rev-vdW-DF2 run on Zr2AgZn6 intermetallic (space group P6/mmm) (remark: doubtful: it includes the strain energy of another functional's geometry) finished: formation energy per atom = -0.2 eV per atom
vdW-DF3-opt2 run on NbIrCuPt (space group Pmmm) finished: formation energy per atom = -0.3 eV per atom
r2SCAN+rVV10 run on MgCdSn2As4 (magnesium cadmium tin arsenide) (space group I-4) (remark: doubtful: it includes the strain energy of another functional's geometry) finished: formation energy per atom = -0.3 eV per atom
PET-MAD-S 1.6+D3(BJ) (machine-learned potential) run on In2Ga3As5 (indium gallium arsenide) (space group I-4m2) finished: formation energy per atom = -0.4 eV per atom
GGA-PBEsol run on TiRh intermetallic (space group Cmmm) finished: formation energy per atom = -0.8 eV per atom; vs expt.: TiRh (phase not stated): formation enthalpy -143 kJ/mol, or -0.741 eV/atom (calorimetry at 1400 K, high-temperature mixing calorimetry)
r2SCAN+D3(BJ)-ATM run on BaIr2BP (space group I4mm) finished: formation energy per atom = -0.8 eV per atom
MS1 run on HfTiW4 intermetallic (space group F-43m) finished: formation energy per atom = -0.1 eV per atom
HSE06 run on AgAlSeS (space group I212121) finished: formation energy per atom = -0.8 eV per atom
GGA-PBEsol run on In3PAs2 (space group P63mc) finished: formation energy per atom = -0.2 eV per atom
GGA-PBEsol run on Ba2Sr2AsSbBr2 (space group P2/m) finished: formation energy per atom = -1.6 eV per atom
HSE06 run on CaAgAl4Ge2 (space group R-3m) finished: formation energy per atom = -0.3 eV per atom
LDA run on HfRhNiCu (space group Pmmm) finished: formation energy per atom = -0.6 eV per atom
LDA run on In3IrAu2 intermetallic (space group P4/mmm) (remark: doubtful: it includes the strain energy of another functional's geometry) finished: formation energy per atom = -0.1 eV per atom
GGA-PBEsol run on TaPd intermetallic (space group P4/nmm) finished: formation energy per atom = -0.4 eV per atom
LDA run on Pt5Cu intermetallic (space group P-62m) (remark: doubtful: it includes the strain energy of another functional's geometry) finished: formation energy per atom = 0.0 eV per atom
TM run on MgSn2Te3 (space group P-3m1) finished: formation energy per atom = -0.5 eV per atom
PET-MAD-S 1.6 (machine-learned potential) run on Na2GaI3 (space group Immm) finished: formation energy per atom = -1.2 eV per atom
GGA-PBEsol run on Zr4PtGa intermetallic (space group I422) finished: formation energy per atom = -0.6 eV per atom
PBEsol+D3(BJ) run on KCdSbI5Br (space group P1) (remark: doubtful: it includes the strain energy of another functional's geometry) finished: formation energy per atom = -1.0 eV per atom
PET-MAD-S 1.6 (machine-learned potential) run on W2V2CN3 (space group Pm) finished: formation energy per atom = -0.5 eV per atom
r²SCAN run on ScGaCO (space group R-3m) finished: formation energy per atom = -1.6 eV per atom
vdW-DF2 run on Li2InAlSeS3 (space group P1) finished: formation energy per atom = -1.4 eV per atom
LDA run on VSn2I6 (vanadium tin iodide) (space group C2/m) (remark: doubtful: it includes the strain energy of another functional's geometry) finished: formation energy per atom = -0.8 eV per atom
GGA-PBEsol run on HfAg2 (space group P6/mmm) finished: formation energy per atom = -0.1 eV per atom
optPBE-vdW run on Ti3Ta3C2N4 (space group P3m1) finished: formation energy per atom = -1.3 eV per atom
rSCAN run on Sr2Bi2O2Se3 (space group C2/m) (remark: doubtful: it includes the strain energy of another functional's geometry) finished: formation energy per atom = -1.7 eV per atom
r²SCAN run on Li3ScBi2 (space group P-3m1) finished: formation energy per atom = -0.7 eV per atom
PET-MAD-S 1.6 (machine-learned potential) run on MgLaZnIn2 (space group I-4m2) finished: formation energy per atom = -0.4 eV per atom
r²SCAN run on Li2HgSiS3Se (space group Cm) finished: formation energy per atom = -1.0 eV per atom
WC run on PbSnS2 (space group R-3m) finished: formation energy per atom = -0.6 eV per atom
LDA run on HfW2VC4 (space group P4/mmm) (remark: doubtful: it includes the strain energy of another functional's geometry) finished: formation energy per atom = -0.3 eV per atom
BLYP run on NaCd2GaSe4 (space group Pmn21) (remark: doubtful: it includes the strain energy of another functional's geometry) finished: formation energy per atom = -0.8 eV per atom